Calculated properties

Q: What does r2SCAN+rVV10 give for the reaction Ge-S + H2S → Ge-SH + H-S of one molecule with one Ge-S bond in non-crystalline GeS2 (one typical bond, r = 2.22 Å, θ(Ge–S–Ge) = 106°, nearest neighbors of attacked Ge: 4 S, of leaving S: 2 Ge) (remark: this method missed its lab check on reaction energies; a learned potential made the glass)?
A: The ΔEr with respect to the isolated gas molecule and the empty glass host (exothermic if < 0) is 0.16 eV.

Task: estimate the r2SCAN+rVV10//rev-vdW-DF2 result for Al(C2H5)Br2* → Al(C2H5)Br* + Br* on D0₂₃-ZrAl3(110), Al-terminated (remark: this method puts whole depositions too far uphill).
Answer: reaction energy E_rxn, non-interacting separate adsorbates -0.08 eV

Task: estimate the rev-vdW-DF2 result for the formation of Mo(CO)5* and NH3* from Mo(NH3)(CO)5* on the Mo/N-terminated (001) facet of β-phase Mo2N (remark: this method puts whole depositions too far uphill; the program warned about an electronic state).
Answer: reaction energy E_rxn, non-interacting separate adsorbates -0.91 eV

Task: estimate the optB88-vdW//rev-vdW-DF2 result for the reaction SiH3Cl* → SiH3* + Cl* on Si-terminated tetragonal MoSi2(112) precovered with 6.5 Br per nm² (1.24 nm² cell) (remark: not checked against measurements; the surface itself rearranges; the layer rearranges into a higher form than its reference, and a lower one may exist; the layer has a lower arrangement that the search missed).
Answer: reaction energy E_rxn, non-interacting separate adsorbates 0.13 eV

Task: estimate the optB88-vdW//rev-vdW-DF2 result for CHCHCH* dissociation into C2H2* and CH* on Pt(111) (remark: not checked against measurements).
Answer: reaction energy E_rxn, non-interacting separate adsorbates -0.41 eV

Task: estimate the r2SCAN on r2SCAN+rVV10 geometries result for the reaction Si-N + CH3OH → Si-OCH3 + H-N of one molecule with one Si-N bond in amorphous SiBCN with 8% H (modelled as Si28B24N54C8H10) (mean over 3 typical bonds) (remark: the same calculation in r2SCAN+rVV10 missed its lab check on reaction energies; the glass is a bond-switching model; this glass's gap and easiest reactions may be those of defects; many such bonds gave no path; at some sites the attacked bond doesn't fully break).
Answer: ΔEr with respect to the isolated gas molecule and the empty glass host (exothermic if < 0) 2.07 eV

Task: estimate the RPBE//rev-vdW-DF2 result for *CH3C(CH)N → *CH2C(CH)N + *H on the Co/Si-terminated CoSi2(110) facet (remark: not checked against measurements).
Answer: reaction energy E_rxn, non-interacting separate adsorbates 0.29 eV

Task: estimate the RPBE//r2SCAN+rVV10 result for the ligand transfer O* + PCl3 → O-PCl2* + Cl*, which hands Cl to a top Ti atom (originally bonded to 5 O) on clean TiO2(110) (rutile) (1.15 nm² surface cell) (remark: not checked against measurements; its electronic state is in doubt; other bonds change too; sensitive to the slab's thickness).
Answer: reaction energy relative to the separated reactants 0.70 eV

Q: What does RPBE//rev-vdW-DF2 give for Si(CH3)3(N(C(CH3)(NCH3))(CH3))* → Si(CH3)2(N(C(CH3)(NCH3))(CH3))* + CH3* on Ni(111) (remark: not checked against measurements)?
A: The reaction energy E_rxn, non-interacting separate adsorbates is -0.79 eV.

Task: estimate the HSE06-D3(BJ)//r2SCAN+rVV10 result for the etch step (*AsH)(*F)GaF2 → the surface without it + GaF3(g) (GaF3 leaving; once the site has reacted with 3 HF) on uncovered GaAs (110) crystal face (1.35 nm² surface cell) (remark: not checked against measurements; it's only for a move to another site).
Answer: E(adsorbed products) − E(reactants), before desorption 0.04 eV

Task: estimate the r2SCAN+rVV10//rev-vdW-DF2 result for the reaction cyclo[C(CF3)CHC(CF3)OSiHO]* → cyclo[C(CF3)CHC(CF3)OSiO]* + H* on Cu(111) (remark: not checked against measurements).
Answer: reaction energy E_rxn, non-interacting separate adsorbates 0.33 eV

Task: estimate the optB88-vdW//rev-vdW-DF2 result for the reaction CH2CH* → CH2* + CH* on Al-terminated Ni2Al3(10-11) (remark: not checked against measurements).
Answer: reaction energy E_rxn, non-interacting separate adsorbates -1.26 eV

Task: estimate the r2SCAN+rVV10 result for the reaction Zn-O + HBr → Zn-Br + H-O of one molecule with one Zn-O bond in non-crystalline InGaZnO4 (representative Zn–O bond of 1.97 Å, attacked Zn 4-coordinated by O, leaving O bonded to 1 Zn, 1 Ga and 2 In at 104°, 106° and 112° to the bond) (remark: this method missed its lab check on reaction energies; a learned potential made the glass; other bonds change too; the search is unsure in glasses with a metal; the molecule falls apart with no barrier; includes a lasting rearrangement of the glass).
Answer: ΔEr with respect to the isolated gas molecule and the empty glass host (exothermic if < 0) 0.91 eV

Task: estimate the RPBE//r2SCAN+rVV10 result for the etch step *WBr4 + *Br → WBr5(g) (the W is an adatom, and takes Br from the terrace) on W(110) with its terrace covered by 0.9 Br per nm² (1.13 nm² surface cell) (remark: not checked against measurements; the open-shell product is less sure).
Answer: ΔEr for forming the separated products 4.82 eV

Task: estimate the r2SCAN on r2SCAN+rVV10 geometries result for the reaction Al-N + H2S → Al-SH + H-N of one molecule with one Al-N bond in non-crystalline AlN (one typical site: 1.9 Å bond, attacked Al with 4 N neighbors, leaving N with 4 Al neighbors, angles to the bond 112°, 116° and 121°) (remark: the same calculation in r2SCAN+rVV10 missed its lab check on reaction energies; a learned potential made the glass; other bonds change too; the search is unsure in glasses with a metal; the molecule falls apart with no barrier; the attacked bond doesn't fully break).
Answer: ΔEr with respect to the isolated gas molecule and the empty glass host (exothermic if < 0) 4.02 eV

Task: estimate the rev-vdW-DF2//r2SCAN+rVV10 result for the reaction O-VO(OiPr)2* + O → O-VO(OiPr)(OCMe2)* + OH (hydrogen abstraction by a radical; following O-H* + VO(OiPr)3 → O-VO(OiPr)2* + iPrOH; the grafted V is bonded to one O of the surface) on α-cristobalite SiO2(101) with single silanols (one OH per surface Si) at 4.9 per nm² (1.63 nm² surface cell) (remark: not checked against measurements).
Answer: reaction energy with both reactants and products at infinite separation -1.15 eV